Bi<sub>2</sub>SbTe (11-20) surface (space group R-3m, no. 166), 6.9 Å thick film; HSE06 (remark: doubtful: it includes the strain energy of another functional's geometry); surface energy σ: 0.38 J/m^2
La<sub>3</sub>Pt<sub>2</sub>Si<sub>4</sub> (space group C2/m, no. 12), neutral La monovacancy (site 2 of 2), supercell of 27 atoms; r2SCAN+SOC; mean density of states in a window of roughly ±0.4 eV centred on E<sub>F</sub>: 0.546 states/eV per atom
TiVSi<sub>4</sub> (0 0 1) surface (space group C2/m, no. 12), 7.1 Å thick film; r2SCAN; work function φ: 4.44 eV
CsH<sub>4</sub>AlO<sub>2</sub>F<sub>4</sub> (space group C2/c, no. 15), neutral Al interstitial, supercell of 24 atoms; HSE06 (remark: doubtful: differences from other cells or methods may come from unequal k-meshes, smearings or other settings); largest on-site spin moment: 0.071 μ_B